Computed values

1. the gas-phase dissociation CrO2H(NMe2) → CrO2(NMe2) + H: PBE0-D3(BJ)//ωB97X-D3(BJ) (remark: not checked against measurements; the double hybrid and the other functionals disagree) bond dissociation energy D_0 2.16 eV
2. gas-phase dissociation WO2H(OiPr) → W(O)H(OiPr) + O: CCSD(T)//ωB97X-D3(BJ) (remark: not checked against measurements; some of this molecule's thresholds have a large triples correction) bond dissociation energy D_0 7.47 eV